Calculated properties

r²SCAN run on amorphous InGaZnO_x (In/Ga/Zn molar ratio 2/1/3), O atom (neighbours Zn at 1.95 Å (which has 4 O), Zn at 2.02 Å (4 O), In at 2.14 Å (5 O), In at 2.35 Å (5 O)), pristine, quenched model 2 (remark: not checked against measurements; a learned potential made the glass) finished: initial-state O 1s binding-energy shift (relative to its element's mean in the defect-free film) = 0.45 eV
r2SCAN ΔSCF on r2SCAN+rVV10 geometries run on amorphous SiO2 with 4.1 OH groups/nm², Ru atom (in a molecule with no bond to the surface; bonded to 10 C) of intact adsorbed (benzene)(1,3-cyclohexadiene)ruthenium, coverage 0.69 × 10¹⁴ cm⁻² (remark: not checked against measurements; one small patch, and a learned potential made the glass; the surface is metastable, as it has a lower form; less sure for a transition metal in a compound) finished: core-level Ru 3d5/2 binding-energy shift (relative to Ru bonded to 10 C in gaseous Ru(C6H6)(chd)) = 0.20 eV, initial-state part of the Ru 3d5/2 shift (relative to Ru bonded to 10 C in gaseous Ru(C6H6)(chd)) = 0.81 eV, final-state (screening) part of the Ru 3d5/2 shift (relative to Ru bonded to 10 C in gaseous Ru(C6H6)(chd)) = -0.61 eV
r²SCAN run on amorphous In-Ga oxide (In:Ga = 1:2), O atom (bonded to 2 In and 1 Ga; 3.25 Å from the defect) at an O vacancy (charge +2; the missing O was bonded to 4 In; nearest metals In at 2.0 Å, In at 2.2 Å, In at 2.5 Å, Ga at 3.2 Å and In at 3.5 Å) (remark: such values missed their lab check; a learned potential made the glass; includes a lasting rearrangement of the glass) finished: quadrupole coupling C_Q of ¹⁷O = 5.29 MHz, field-gradient asymmetry η = 0.48
r2SCAN + Landauer transport run on Cu substituting for Ru at the Σ3 (111)[1-10] symmetric tilt grain boundary in CsCl-type RuAl, 3.24 solute atoms per nm² (remark: this method missed its lab check on pure metals' clean boundaries; the solute hardly binds there; the solute's site lies off the boundary plane; the functionals differ widely on the added resistance; may not be converged) finished: specific resistance added to the clean boundary's = 0.16 fΩ m², specific resistance = 1.67 fΩ m², mean electron reflection probability = 69.8 %, Landauer conductance per area = 0.4188 ×10¹⁵ S/m²
HSE06 on r2SCAN geometries run on amorphous oxide of In and Zn in the atomic ratio 1:1, O atom (bonded to 4 Zn; 2.34 Å from the defect) at interstitial H (charge +1; as a hydroxyl; nearest metals Zn at 2.5 Å, Zn at 2.6 Å, Zn at 2.6 Å, Zn at 2.7 Å and Zn at 2.7 Å) (remark: such values missed their lab check; a learned potential made the glass; the structure isn't a minimum in HSE06; includes a lasting rearrangement of the glass) finished: quadrupole coupling C_Q of ¹⁷O = 2.00 MHz
r2SCAN+rVV10 run on Ce-doped orthorhombic Pbcn Hf0.5Zr0.5O2 with 3.12% of cation sites doped, fully relaxed Zr16Hf15CeO64 supercell, one special quasi-random structure finished: shortest edge of the pseudocubic cell = 4.978 Å, middle edge of the pseudocubic cell = 5.208 Å, longest edge of the pseudocubic cell = 5.680 Å
LAK on r2SCAN geometries run on amorphous oxide of Ga and Zn in the atomic ratio 5:1, Ga atom (bonded to 5 O; to 4 O without the defect; 2.88 Å from the defect) at interstitial H (charge -1; as a hydroxyl; nearest metals Ga at 2.3 Å, Ga at 2.4 Å, Ga at 2.4 Å, Ga at 2.9 Å and Ga at 3.0 Å) (remark: such values missed their lab check; a learned potential made the glass; metals trap two of the electrons, and in HSE06 such forms are almost never as stable as charge +1) finished: quadrupole coupling C_Q of ⁷¹Ga = -8.7 MHz
r2SCAN+rVV10//rev-vdW-DF2 run on reaction NiF* → Ni* + F* on Ni-terminated δ-Ni2Si(100) (axes b < a < c) (remark: the same calculation in rev-vdW-DF2 missed its lab check; the saddle is mainly another motion than the bond's breaking) finished: activation barrier from the adsorbed reactant = 0.30 eV
r2SCAN with semicore states run on low-density a-InGaZnO4 model with ρ = 5.53 g·cm⁻³, O atom (bonded to 3 In at 2.11 to 2.13 Å), pristine, quenched model 7 (remark: such values missed their lab check; a learned potential made the glass) finished: quadrupole coupling C_Q of ¹⁷O = 5.34 MHz
r2SCAN+rVV10//rev-vdW-DF2 run on BHOC(CF3)(CHC(CF3)(O))(a) → BOC(CF3)(CHC(CF3)(O))(a) + H(a) on iridium(111) (remark: the same calculation in rev-vdW-DF2 missed its lab check; the barrier may be too low, as DFT didn't follow the whole path) finished: activation barrier from the adsorbed reactant = 0.11 eV
RPBE//rev-vdW-DF2 run on the reaction CH3C(CH2)NC(CH3)NC(CH2)CH2* → CH3C(CH)NC(CH3)NC(CH2)CH2* + H* on Cu(111) finished: activation barrier from the adsorbed reactant = 1.17 eV
PBE0-D3(BJ)/SMD//B3LYP-D4 run on HF attack on an In(OH)2(H2O)-NH2 cluster representing InN with In–N bond rupture in aqueous medium, with 3 extra explicit water molecules and 1 M etchant, route where the new group first attaches to the metal (remark: this method missed its lab check; includes the metal's uptake of water; the metal may hold too few waters) finished: Gibbs energy of the reactant complex relative to the separated reactants (25 °C) = -22.3 kJ/mol, Gibbs energy of the first transition state relative to the separated reactants (In-F forms, 25 °C) = -3.1 kJ/mol, Gibbs energy of the intermediate relative to the separated reactants (with the bond whole and a new group other than water on the metal, 25 °C) = -30.9 kJ/mol, Gibbs energy of the second transition state relative to the separated reactants (In-N breaks, 25 °C) = 16.5 kJ/mol, Gibbs energy of the product complex relative to the separated reactants (25 °C) = -12.0 kJ/mol
r2SCAN+rVV10 run on a free-standing (111) film of 5 cation layers cut from monoclinic (P21/c) HfO2, with 5 H2O taken up on each face per 49 Å² cell (remark: not checked against measurements) finished: mean bond length of OH bound to 2 cations (at the surface) = 2.12 Å, mean Bader charge of OH bound to 2 cations (at the surface) = -0.68 e, mean Bader charge of H2O bound to no cations (at the surface) = -0.02 e, mean bond length of H2O bound to 1 cation (at the surface) = 2.33 Å, mean Bader charge of H2O bound to 1 cation (at the surface) = 0.01 e
r2SCAN+rVV10//rev-vdW-DF2 run on RuO4* dissociation to RuO3* + O* on CO/Ru(0001) with 7.9 CO species/nm², lateral cell area: 1.02 nm² (remark: the same calculation in rev-vdW-DF2 missed its lab check on clean surfaces' barriers; the top lies below the separated reactants or products) finished: reverse activation barrier from the separately adsorbed products = 1.05 eV, energy of the transition state relative to the gas-phase reactant = -4.24 eV
r2SCAN + Landauer transport run on Σ43 (335)[1-10] symmetric tilt grain boundary in fcc Rh (remark: this method missed its lab check; a lower structure may exist) finished: specific resistance = 0.413 fΩ m², mean electron reflection probability = 48.4 %, Landauer conductance per area = 1.172 ×10¹⁵ S/m²
PBEsol ΔSCF on HSE06+D3(BJ) geometries run on a-HfO2 on monolayer MoS2, mean line of the regular S atoms inside the monolayer MoS2 in a stack (remark: one small model of the interface) finished: core-level S 2p3/2 binding energy (from the valence band maximum of monolayer MoS2, calibrated to one measured line) = 161.27 eV
ωB97M-V//ωB97X-D3(BJ) run on electron-induced loss of a singly charged fluorine cation from gas-phase TaOF leaving neutral TaO and 2 free electrons (remark: not checked against measurements; spin-contaminated) finished: thermochemical threshold energy at 0 K = 23.33 eV
r2SCAN+rVV10 run on otherwise H-terminated Si(001)-2×1, gain peak (mostly the Ge-H stretch of GeH bonded to Ge and Si) in the infrared difference spectrum (after less before, reacting groups only, field normal to the surface, 20 cm-1 line width) of the step GeH3* → GeH* + H2(g) (at the two atoms of one dimer (Ge-GeH3 and Ge-H)), A_cell = 2.4 nm² (remark: the product may have lower forms) finished: harmonic wavenumber = 1806 cm-1
HSE06 run on ferroelectric LiO3Ta, magnesium dopant on a tantalum site (MgTa) (remark: this charge state isn't settled) finished: distance from the Mg atom to its nearest neighbour, O (charge +3) = 1.89 Å, displacement of the Mg atom from the lattice site (charge +3) = 0.45 Å, distance from the Mg atom to its nearest neighbour, O (charge +1) = 1.88 Å, displacement of the Mg atom from the lattice site (charge +1) = 0.55 Å, distance from the Mg atom to its nearest neighbour, O (charge 0) = 1.92 Å, displacement of the Mg atom from the lattice site (charge 0) = 0.45 Å
CCSD(T)//ωB97X-D3(BJ) run on gas-phase dissociative ionization e⁻ + NHtBu → (CH3)2CNH + CH3⁺ + 2 e⁻, parent molecule: tert-butylaminyl radical (remark: not checked against measurements) finished: thermochemical threshold energy at 0 K = 10.39 eV
DD-RSH-CAM run on monoclinic ZrO2 (P21/c), interstitial Ru finished: distance from the Ru atom to its nearest neighbour, O (charge -2) = 2.00 Å
RPBE//r2SCAN+rVV10 run on α-AlF3(11-20), reaction Al* + 3 F* + Sn(acac)2(g) → Al vacancy + AlF2(acac)(g) + SnF(acac)(g) at a top Al atom (originally bonded to 5 F), A = 1.39 nm² per surface cell (remark: r2SCAN+rVV10 missed its lab check on which materials etch) finished: overall reaction energy per atom removed = 0.78 eV
r²SCAN run on V_O in amorphous In-Ga-Zn-O (In:Ga:Zn = 5:1:6 at. ratio), mean over O sites coordinated by 3 In and 1 Zn (remark: a learned potential made the glass; not checked against measurements) finished: energy relative to the average O site (charge +2) = -0.02 eV
r2SCAN+rVV10 run on Co(0001) surface with an adatom, reaction Co* + 2 H(Me2amd)(g) → Co(Me2amd)2(g) + H2(g) (Me2amd = N,N'-dimethylacetamidinate) at the added Co atom (originally bonded to 3 Co), A = 1.31 nm² per surface cell (remark: not checked against measurements; another spin state is close in energy) finished: overall reaction energy per atom removed = 0.67 eV
optB88-vdW//rev-vdW-DF2 run on the reaction AlF2* → AlF* + F* on W(110) (remark: the same calculation in rev-vdW-DF2 missed its lab check) finished: activation barrier from the adsorbed reactant = 0.53 eV
ωB97X-D3(BJ) run on gaseous 4-NCC6H4NH2⁻, doublet, anion of: 4-aminobenzonitrile (remark: more diffuse functions might bind the anion more; the ion is at best metastable) finished: Hirshfeld charge on the NH2 group = -0.08 e, least positive Hirshfeld charge on one C atom that bears no H = -0.12 e, most positive Hirshfeld charge on one C atom that bears no H = 0.00 e, least positive Hirshfeld charge on one CH group = -0.10 e, most positive Hirshfeld charge on one CH group = -0.06 e, Hirshfeld charge on the N atom that bears no H = -0.39 e
CCSD(T)//ωB97X-D3(BJ) run on the gas-phase dissociative electron attachment e⁻ + AuF3 → AuF2⁻ + F (remark: not checked against measurements) finished: thermochemical threshold energy at 0 K = -2.58 eV
r2SCAN+rVV10 run on monoclinic P21/c HfO2 with 3.12% cation-site Ba doping and 1.56% of O sites vacant for charge compensation, Hf31BaO63 SQS supercell, one configuration, matched to the polar phase's (001) plane at +3% biaxial strain, own lowest-energy orientation finished: effective coordination number of Ba = 5.7, mean bond length of Ba = 2.535 Å, effective coordination number of Hf = 6.5, mean bond length of Hf = 2.127 Å, effective coordination number of O = 3.3, mean bond length of O = 2.130 Å
DD-PBE0 run on Cl_O in amorphous In-Ga-Zn-O (In:Ga:Zn = 1:2:1), original site bonds O–Ga 1.85 Å, O–Zn 1.94 Å, O–In 2.27 Å, EF = E_CBM, chemical potentials from ½Cl2 and ½O2 (remark: a learned potential made the glass; not checked against measurements; one site in one model) finished: formation energy (charge +1) = 1.65 eV, formation energy (charge -1) = 2.20 eV
HSE06 ΔSCF on r2SCAN geometries run on rutile SnO2 (P42/mnm), Al on Sn's site, charge -1, atom: O with 1 Al at 1.95 Å and 2 Sn at 2.04 to 2.06 Å, 2.0 Å from the defect (remark: such values missed their lab check) finished: core-level O 1s binding-energy shift (relative to the perfect crystal) = -0.75 eV
r2SCAN on r2SCAN+rVV10 geometries run on pristine (10-10) facet of β-phase Si3N4, surface N atom (bonded to 3 Si, and to Al of the adsorbate; 0.1 Å below the adsorbate-free surface's top heavy atom) beside reacted AlMe2Cl (split into CH3Al (on N), CH3 (on Si) and Cl (on Si)), coverage 0.76 × 10¹⁴ cm⁻² (remark: other products may be lower) finished: Bader charge of N (ground state) = -2.34 e, Bader charge of N (with the core hole, counting its charge) = -1.75 e
LC-ωPBE-D3(BJ)/SMD//B3LYP-D4 run on the aqueous cleavage of the Si-N bond of Si(OSiH3)3-NHSiH3 (a cluster model of silicon oxynitride) by water, 3 further explicit waters, in pure water, associative path (remark: this method missed its lab check) finished: Gibbs energy of the reactant complex relative to the separated reactants (25 °C) = 27.2 kJ/mol, Gibbs energy of the first transition state relative to the separated reactants (Si-O forms, 25 °C) = 49.5 kJ/mol, Gibbs energy of the first intermediate relative to the separated reactants (adduct, 25 °C) = 44.6 kJ/mol, Gibbs energy of the second transition state relative to the separated reactants (H transfer, 25 °C) = 77.2 kJ/mol, Gibbs energy of the second intermediate relative to the separated reactants (adduct, 25 °C) = 77.6 kJ/mol, Gibbs energy of the third intermediate relative to the separated reactants (adduct, 25 °C) = 23.4 kJ/mol